First-principles data

TiSi (Pnma), W on Ti's site by r2SCAN meta-GGA => relaxation volume (192-site supercell) -2.9 Å³, distance from the defect atom to the nearest Si atom 2.54 Å, Bader charge of the W defect atom 0.20 e
H2S on clean amorphous HfO2, molecular adsorbate, areal density 0.84 nm⁻² by r2SCAN+rVV10 (remark: one small patch, and a learned potential made the glass; at best metastable, as a reacted form is lower in r2SCAN+rVV10) => shortest bond from adsorbate S to surface Hf 2.75 Å, shortest hydrogen bond (S-H···O, from the adsorbate's H to the acceptor) 1.72 Å, largest change in S-H bond length on adsorption 0.070 Å
bare Ru(0001) slab, (1-ethyl-1,4-cyclohexadiene)(ethylbenzene)ruthenium adsorbed on a full inhibitor layer of butylphosphonic acid (bound by BuPO3H2 → PC4H10O3* + ½ H2; 5.7 per nm²), less one molecule per cell,, 1.57 nm² supercell by transition-state theory on r2SCAN+rVV10 (remark: not checked against measurements; the reference layer relaxed to a lower form; with estimated vibrations) => Arrhenius activation energy of molecular desorption (250 °C) 0.67 eV, log10 of the prefactor of molecular desorption in s⁻¹ (250 °C) 19.1, log10 of the rate constant of molecular desorption in s⁻¹ (150 °C) 11.1, log10 of the rate constant of molecular desorption in s⁻¹ (250 °C) 12.6
gas-phase dissociation B(OiPr) → B + OiPr by B2GP-PLYP-D3(BJ)//ωB97X-D3(BJ) (remark: not checked against measurements) => bond dissociation energy at 0 K 6.32 eV
bare W(110) slab, (cyclopentadienyl)tris(dimethylamido)hafnium adsorbed on a full inhibitor layer of trimethoxy(propyl)silane (bound by Si(nPr)(OMe)3 → SiC5H13O2* + CH2O* + ½ H2; 2.0 per nm²), less one molecule per cell,, 1.48 nm² supercell by r2SCAN+rVV10 (remark: not checked against measurements; the reference layer relaxed to a lower form) => molecular adsorption energy (negative if bound) -1.85 eV
HfO2 in the polar orthorhombic Pca2_1 structure with La replacing 12.5% and Ti replacing 6.25% of the cations, charge-balanced by vacancies on 3.12% of the O sites, 0 GPa, Hf26La4Ti2O62 quasirandom supercell, single configuration by HSE06 hybrid DFT (remark: not checked against measurements; the polar phase is strongly distorted) => theoretical band gap (counting any defect levels) 4.72 eV
substrate-free 1L 2H-MoSe2 containing an intralayer C interstitial by rev-vdW-DF2 (remark: such values missed their lab check) => transition level above valence band (+2/+1) -0.55 eV, transition level below conduction band (+2/+1) 2.04 eV, transition level relative to the vacuum level (+2/+1) -6.08 eV
a-SiO2 (free OH areal density 1.4 nm⁻²), recoil ejection of O from the surface, primary knock-on atom O, 0.64 Å deeper than the outermost atom, 2 O–Si bonds to the slab, directed along the normal toward vacuum, 1.45 nm² cell, 0 K by r2SCAN molecular dynamics (remark: not checked against measurements; a learned potential made the glass; from the kinematics of one elastic head-on hit from behind, so not a sputtering threshold) => minimum He ion energy to give the threshold recoil 17.1 eV, minimum Ne ion energy to give the threshold recoil 11.1 eV, minimum Ar ion energy to give the threshold recoil 13.4 eV, minimum Kr ion energy to give the threshold recoil 20.3 eV, minimum Xe ion energy to give the threshold recoil 28.3 eV, minimum electron energy to give the threshold recoil 74.5 keV
heterostructure of monolayer GaS on polar monolayer α-In2Se3, 2×2/√3×√3 stacking, 30° rotation, mismatch taken up by the polar layer, its sixfold-coordinated side facing GaS and its dipole pointing away by optB86b-vdW (remark: not checked against measurements) => interlayer binding energy 15.81 meV/Å², interlayer spacing between the facing atomic planes 3.340 Å, electrostatic potential step (vacuum above minus below) -0.983 V
NH3 adsorbed on Si(111), with one H on each top Si atom, coverage 0.87 per nm², intact by r2SCAN+rVV10 => shortest nonbonded distance from adsorbate N to surface H 2.65 Å, largest change in N-H bond length on adsorption 0.001 Å
AlN (P63mc), recoiling N atom, wurtzite structure, bonded to 4 Al, 192-atom cell at 0 K, kicked along [-1 0.57 0.43 0.55], 33° from pointing at a bonded neighbour, on a line that passes 1.0 Å from the Al atom 1.6 Å ahead, one trajectory after a recoil of 20.6 eV by r2SCAN molecular dynamics => distance of the struck atom from its site (at 2.71 fs) 0.45 Å, distance of the struck atom from its site (at 3.42 fs) 0.56 Å, distance of the struck atom from its site (at 5.84 fs) 0.88 Å, distance of the struck atom from its site (at 7.79 fs) 1.08 Å, distance of the struck atom from its site (at 12.09 fs) 1.44 Å, distance of the struck atom from its site (at 17.88 fs) 1.83 Å
HF on amorphous InGaZnO4 with 6.9 OH/nm², molecular adsorbate, areal density 0.86 nm⁻² by rev-vdW-DF2//r2SCAN+rVV10 (remark: not checked against measurements; one small patch, and a learned potential made the glass; the surface is metastable, as it has a lower form; at best metastable, as a reacted form is lower in r2SCAN+rVV10; a bond of the surface opens) => adsorption energy (negative if bound) -0.93 eV